Calculated properties

At the r²SCAN level, an In atom (neighbours O at 2.07, 2.10, 2.13, 2.20, 2.28 and 2.62 Å; nearest metal Zn at 3.02 Å; 5.27 Å from the defect) at an O vacancy (charge +1; the missing O was bonded to 1 In, 1 Ga and 1 Zn; nearest metals Zn at 1.9 Å, Ga at 2.0 Å, In at 2.6 Å, Ga at 2.6 Å and In at 2.9 Å) in InGaZnO$_4$ with an amorphous structure (remark: not checked against measurements; a learned potential made the glass; it may ionize in a larger cell; this method's Ga and In couplings were 30 to 70% too small in two measured radicals; the isotropic part lacks core polarization; this form is never the stable one in HSE06) shows an a$_{iso}$(¹¹⁵In) of 154 MHz, a ¹¹⁵In A-tensor principal value (smallest by absolute value) of 152 MHz, a middle eigenvalue of the In-115 hyperfine matrix (ordered by magnitude) of 152 MHz and a principal ¹¹⁵In hyperfine coupling constant of greatest magnitude of 160 MHz.